DFT results

Formula	Space group	Case	Theory	Remark	Result	experiment
W3MoS4Te4	P3m1	-1% biaxial strain in the (0001) plane	r2SCAN+D3(BJ)	without LO-TO splitting	highest zone-center phonon frequency 426 cm-1	-
BaBi2Al2O7	#155	+1.5% biaxial strain in the (0001) plane, other dimensions held	DD-PBE0	-	calculated band gap 5.83 eV	-
MgScInGa	#47	-	HSE12s	-	lowest optical phonon at the zone centre (negative if imaginary) 112.7 cm⁻¹	-
MgZn3Se2Te2	#38	-	DFT (r2SCAN)	-	volume 26.6 Å³/atom	-
ZrCoSi2	#166	-	DFT (r2SCAN)	-	lattice constant a 3.794 Å; lattice constant c 13.87 Å; density 5.944 g/cm³; mean distance to the nearest neighbour 2.400 Å	-
Rb2Mg2AsBi	P4mm	-	DFT (r2SCAN)	-	calculated band gap 1.01 eV	-
Al3As2Sb	#44	-	r2SCAN+D4	-	mean electron effective mass 0.33 m_e	-
PtNiCuAl3	#99	-	DFT-LDA	-	volume 12.7 Å³/atom	-
MnPd2	#12	-	BLYP	not the ground state	density of states within about 0.2 eV of the Fermi level 0.478 states/eV per atom; spin polarisation near the Fermi level -9.09 %; largest spin moment on one atom 3.867 μB	MnPd2 (orthorhombic, Pnma): ordered moment = 4 μB (powder, for Mn, sample with 32 at% Mn, neutron diffraction)
Ti3As4	Pnma	-	hybrid DFT (HSE06)	-	formation energy -0.75 eV/atom	-
CdZn3Se3Te	R3m	-	hybrid DFT (HSE06)	-	lowest optical phonon at the zone centre (negative if imaginary) 54.04 cm⁻¹	-
GaAlSe3	Cc	-	DFT (PBEsol)	-	volume 24.5 Å³/atom	-